First-principles data

K₃SmF₆ (P2₁/c, no. 14); r2SCAN (remark: 4f levels left out); calculated band gap: 7.29 eV
BiU₂N₂ (I4/mmm, no. 139); r2SCAN; imaginary part of the interband dielectric function at 3 eV: 11; imaginary part of the interband dielectric function at 5 eV: 7.2
WMo₂PtN (P4/mmm, no. 123); r2SCAN; plasma energy ħω_p: 5.64 eV; Fermi velocity vF (rms): 5.02 ×10⁵ m/s; resistivity–mean free path product (ρλ): 8.04 ×10⁻¹⁶ Ω m²; ħω_p,min: 5.46 eV; maximum plasma frequency: 5.73 eV; best-axis ρλ: 7.81 ×10⁻¹⁶ Ω m²
Li₂Sr₂Nb₄O₁₃ (I4/mmm, no. 139); r2SCAN; minimum niobium–oxygen bond distance d_min: 1.87 Å; minimum lithium–oxygen bond distance d_min: 2.05 Å; minimum strontium–oxygen bond distance d_min: 2.70 Å